V_N + S near the Al2O3/GaN(0001) interface, depth 1.5 Å in the GaN, Ga-polar (0001) face against Al2O3, interface 1 by TASK (remark: one site in one model; shallow levels aren't counted) => q (E_VBM ≤ EF ≤ E_CBM, GaN) 1 e